L12 Fe3Ni (111), thickness t = 4.0 Å; GGA-PBEsol; work function 4.97 eV